Calculated properties

| Crystal | Symmetry | Functional | Excess enthalpy over a mechanical mixture of Pm-3m TaIr3 and Pm-3m HfIr3 [meV per atom] |
|---|---|---|---|
| HfTaIr6 | Fm-3m | RPA@r2SCAN | -24.50 |